Computed values

- InAlGa3Sb5 (space group Pm): PBEsol energy of mixing from InGa4Sb5 and InAl4Sb5 in the R3m structure 2.212 meV/atom